Relaxed structures from a DFT study of the gas-phase ligand exchange TiH(N(CH3)2)2Cl + SiH4 → TiH2(N(CH3)2)2 + SiH3Cl

They can include metastable forms and fragments. Learned potentials proposed many of the starting structures.

A free molecule (4 C, 1 Cl, 13 H, 2 N and 1 Ti atoms, singlet), relaxed in ωB97X-D3(BJ):
21
pbc="F F F"
Ti 1.006 0.481 -0.322
C -0.767 -1.261 -1.575
H -0.638 -1.629 -2.608
H -1.487 -1.921 -1.056
H -1.212 -0.253 -1.64
N 0.504 -1.209 -0.871
C 1.19 -2.479 -0.749
H 1.409 -2.909 -1.744
H 2.141 -2.344 -0.215
H 0.576 -3.209 -0.189
C -1.532 0.698 1.325
H -1.508 0.62 2.428
H -2.367 1.372 1.053
H -1.745 -0.3 0.918
N -0.274 1.193 0.812
C 0.1 2.507 1.315
H 1.062 2.829 0.879
H -0.655 3.267 1.044
H 0.218 2.499 2.414
Cl 3.093 0.569 0.478
H 0.883 1.48 -1.696

A free molecule (4 C, 14 H, 2 N and 1 Ti atoms, singlet), relaxed in ωB97X-D3(BJ):
21
pbc="F F F"
Ti -0.144 -0.864 0.288
C 2.169 1.054 -0.278
H 2.778 1.488 0.537
H 1.385 1.78 -0.537
H 2.824 0.933 -1.161
N 1.584 -0.205 0.118
C 2.55 -1.231 0.483
H 2.029 -2.162 0.775
H 3.217 -1.479 -0.363
H 3.169 -0.918 1.343
C -2.833 -0.463 0.092
H -3.419 -0.55 -0.842
H -3.454 0.044 0.853
H -2.64 -1.489 0.456
N -1.578 0.24 -0.129
C -1.727 1.593 -0.613
H -2.294 2.216 0.103
H -0.742 2.06 -0.76
H -2.262 1.616 -1.581
H -0.341 -1.394 1.915
H -0.27 -2.269 -0.7

The products' complex (4 C, 1 Cl, 17 H, 2 N, 1 Si and 1 Ti atoms, singlet), relaxed in ωB97X-D3(BJ):
26
pbc="F F F"
Ti 0.059 0.192 -0.444
C -1.53 -2.371 0.05
H -2.217 -2.782 -0.713
H -1.105 -3.219 0.618
H -2.123 -1.761 0.747
N -0.49 -1.576 -0.559
C 0.351 -2.29 -1.506
H -0.241 -2.707 -2.34
H 1.094 -1.602 -1.954
H 0.91 -3.11 -1.019
C -2.032 1.28 1.508
H -1.769 1.553 2.547
H -2.84 1.956 1.172
H -2.431 0.255 1.518
N -0.884 1.366 0.637
C -0.283 2.687 0.544
H 0.561 2.674 -0.173
H -1.005 3.435 0.173
H 0.115 3.025 1.518
Cl 3.915 -0.144 1.607
H -0.275 0.782 -1.995
Si 2.754 0.394 -0.098
H 1.497 -0.076 0.701
H 1.537 0.725 -1.287
H 3.356 -0.518 -1.095
H 3.077 1.835 -0.158

The reactants' complex (4 C, 1 Cl, 17 H, 2 N, 1 Si and 1 Ti atoms, singlet), relaxed in ωB97X-D3(BJ):
26
pbc="F F F"
Ti -0.552 -0.011 -0.442
C -2.158 2.049 -1.32
H -1.85 2.768 -2.101
H -2.488 1.127 -1.828
H -3.031 2.46 -0.782
N -1.063 1.764 -0.403
C -0.572 2.92 0.314
H 0.253 2.63 0.98
H -0.196 3.69 -0.385
H -1.371 3.379 0.924
C 2.281 -0.435 0.457
H 2.908 0.374 0.876
H 2.606 -1.39 0.911
H 2.465 -0.492 -0.626
N 0.879 -0.188 0.709
C 0.501 -0.087 2.108
H 1.048 0.73 2.614
H -0.58 0.121 2.198
H 0.698 -1.029 2.651
Cl -0.128 -0.709 -2.535
H -1.936 -0.77 0.205
Si 0.455 -3.773 -0.915
H -0.265 -4.07 -2.176
H -0.364 -2.88 -0.057
H 0.694 -5.042 -0.175
H 1.764 -3.137 -1.2
